MgCdGe2As4 (I-4), neutral Cd interstitial, 32-atom cell; PBE; maximum atomic displacement in the host lattice 2.852 Å
ordered Ta$_{0.25}$Nb$_{0.75}$ (Fm-3m, cubic); PET-OMat-S (machine-learned potential); formation energy per atom 0.00 eV per atom
ordered Sn$_{0.0625}$Ge$_{0.0625}$Si$_{0.875}$ (Amm2, orthorhombic); r²SCAN; m$_{h}$* (harmonic average over directions) 0.202 m_e
Li$_{4}$Ag$_{2}$PbBi (R3m, rhombohedral); PBEsol; lowest optical phonon frequency at Γ (imaginary shown as negative) 36.87 1/cm
Fe2P-type Pt$_{2}$Ge(10-10) (P-62m, hexagonal), 11.8 Å film; PBEsol; mean nearest-neighbour distance 2.476 Å; separation of the film's two opposite outermost atomic planes 10.06 Å; minimum nearest-neighbour distance 2.367 Å
NiAl4 (C2/m), neutral Ni vacancy, 30-atom cell, Ni-rich; PBEsol; defect formation enthalpy ΔH$_{f}$ 1.78 eV
ordered Mg$_{0.5}$Zn$_{0.5}$O(1 0 0) (Cmmm, orthorhombic), 7.9 Å film; r²SCAN; surface energy γ 3.17 J m⁻²
indium(II) sulfide (P6$_{3}$/mmc, hexagonal); PBE0@PBE (remark: doubtful: the k-mesh, or the interpolation on it, may be too coarse); calculated band gap E$_{g}$ 2.24 eV [measured: InS (orthorhombic, Pnnm): band gap = 2.07 eV (4.2 K)]